| crystal | space group | case | functional | volume [Å³/atom] |
|---|---|---|---|---|
| PdNi₆In₅ | No. 44 | +1% biaxial strain in the (001) plane | SevenNet-l3i5 (machine-learned potential) | 17.2 |